MoNb3S8 in Cm, (100) biaxial strain, ε = -1.2%
functional: PBE+D3(BJ)
density of states within about 0.4 eV of the Fermi energy: 0.508 states/eV per atom
elastic strain energy: 4.530 meV per atom
⟨σ_∥⟩ (tension positive): -3.127 GPa

CaEu2Ga3Si3 in P63/mmc
functional: PBE+U
largest local spin magnetic moment μ_spin: 6.720 μB

NbTaAg2O6 in R3
functional: PW91
electron effective mass: 0.59 mₑ

GaNaSeTe in P4/mmm
functional: vdW-DF-C09
density of states within about 0.2 eV of the Fermi energy: 0.722 states/eV per atom
avg. Fermi velocity v_F: 2.873 10⁵ m/s

SmLa in R-3m
functional: DFT-PBE
cell volume per atom: 37.2 Å³/atom

WMo3S4Se4 in Pm, +2% biaxial strain in the (001) plane, other dimensions held
functional: rev-vdW-DF2
electron effective mass: 0.65 mₑ

Co2Sc3Si3 in Cmcm, P = 10 GPa
functional: DFT-PBEsol
longest Si–neighbour distance in the first coordination sphere: 2.929 Å
ΔV/V: -6.178 %

GaAlIn3As5 in Cm, -1% uniaxial strain parallel to [010]
functional: DFT-PBEsol
longest Al–neighbour distance in the first coordination sphere: 2.475 Å
mean ε_trans: 0.267 %

Ta3Ni4B7 in Cmcm
functional: DFT-PBE
largest local spin magnetic moment μ_spin: 0.000 μB

Al2Mg in Cmmm
functional: DFT-r2SCAN
density of states within about 0.4 eV of the Fermi energy: 0.359 states/eV per atom
energy difference ΔE with respect to the I4/mmm ordered configuration: -8.968 meV per atom

SnAl2BaO6 in R32
functional: MACE-MPA-0 (machine-learned potential)
remark: without LO-TO splitting
ω_max(Γ): 722 cm^-1

Mn2Cd2O7 in Fd-3m
functional: HSE03
calculated band-gap energy: 0.00 eV

LaPd2Ge2 in I4/mmm, -3% uniaxial strain along [001]
functional: DFT (LDA)
density of states within about 0.2 eV of the Fermi energy: 0.525 states/eV per atom

CoPt3AgCd3 in P4mm
functional: PET-OMat-S (machine-learned potential)
cell volume per atom: 17.1 Å³/atom

Al2AsSb in Cm, ordered Cm structure with 44% unlike-atom pairs
functional: HSEsol
calculated band-gap energy: 1.22 eV

Y2TaSbO8 in Cm
functional: DFT-r2SCAN
remark: doubtful: it includes the strain energy of another functional's geometry
ΔH_f: -3.00 eV per atom